Simulation summary

ordered SnS1.2Se0.8, nitrogen on the sulfur site (N_S) (site 2 of 3) in a sheet, substituted fraction x = 1/12
functional: HSE12
calculated largest energy gap near the Fermi level: 1.918 eV
calculated electronic gap between occupied and empty levels: 1.918 eV
net μ_spin per cell: 1 μB
largest atomic spin magnetic moment: 0.621 μB

orthorhombic TiWCoPt (Pmmm, no. 47), neutral vacant cobalt site (Va_Co), 32-atom supercell, elemental reference states
functional: hybrid DFT (HSE06)
remark: doubtful: it includes the strain energy of another functional's geometry
E_f: 1.92 eV

monoclinic ordered Ga0.125Al0.875P0.875As0.125 (Cm, no. 8), tin on the aluminum site (Sn_Al) (site 1 of 7), substituted fraction x = 1/14
functional: r2SCAN+SOC
energy of substitution: 2.39 eV

tetragonal MgNb2Ir3 (P4/mmm, no. 123)
functional: DFT (r2SCAN)
volume: 15.6 Å3/atom

tetragonal TiCo4Ni4 (I4/mmm, no. 139)
functional: DFT (PBEsol)
heat of formation: -0.13 eV atom⁻¹

A15 Nb3Ir, zinc on the iridium site (Zn_Ir), substituted fraction x = 1/8
functional: hybrid DFT (HSE06)
average DOS within approximately ±0.4 eV of the Fermi level: 0.537 states/eV per atom

orthorhombic SrCa2ZnN (Pmmm, no. 47), oxygen on the nitrogen site (O_N), substituted fraction x = 1/6
functional: DFT (r2SCAN)
length of lattice vector a: 4.844 angstrom
b-axis lattice constant: 4.856 angstrom
lattice parameter c: 5.260 angstrom
average nearest-neighbor distance at the 6-coordinate dopant site: 2.525 angstrom
ΔV_atom/V_atom: -0.729 %

Pb2Sn4Zn2SeS7 (P1)
functional: DFT-LDA
remark: doubtful: it includes the strain energy of another functional's geometry
energy relative to the composition-weighted average of PbSn2ZnS4 and PbSn2ZnSe4 in their Cm forms: -2.293 meV/atom